First-principles data

IrNiCu₂ (C2/m), biaxially strained by +2% in the (100) plane | PBEsol | electronic density of states near the Fermi level (within about 0.2 eV) 1.092 states/eV per atom | ⟨vF⟩ 2.615 10⁵ m/s | strain energy 13.51 meV/atom | average in-plane stress (tensile positive) 8.484 GPa